First-principles data

crystal & case & functional & remark & result \\
\hline
SiO2 on the polar faces of 4H-SiC & Si atom (bonded to 3 C at 1.86 to 1.88 Å; 2.7 Å from the defect's centre; 0.9 Å into the 4H-SiC from the interface at the Si face (0001) of 4H-SiC) at interstitial H (charge 0; spin moment 1 μB; 1.2 Å into the amorphous SiO2 from the interface at the Si face (0001) of 4H-SiC) in a stack & r2SCAN ΔSCF on HSE06 geometries & atoms' shifts narrowly missed their lab check; one small model of the interface; the mean of any spin-split line; the frozen core made Si's shifts 12% too large in test molecules & Si 2p XPS peak shift toward higher binding energy relative to the mean line inside defect-free 4H-SiC -0.48 eV \\
Si(001)–SiO$_2$ interface model 3 & Si atom (bonded to 1 H at 1.48 Å and 3 Si at 2.32 to 2.33 Å; bonded to the added H; 2.0 Å into the Si from the interface) at a Si vacancy with added 2 H (charge 0; 3.4 Å into the Si from the interface) in a stack & HSE06 ΔSCF & atoms' shifts narrowly missed their lab check; one small model of the interface; the frozen core made Si's shifts 12% too large in test molecules & ΔE$_B$(Si 2p) referenced to the mean E$_B$ inside the Si without the defect -0.15 eV \\